At the r2SCAN-L level, Ag2Sc2CdInAl2 (#65) (remark: doubtful: it includes the strain energy of another functional's geometry) shows a formation energy referenced to the Pmmm phases of AgScInAl and AgScCdAl of 2.454 meV per atom.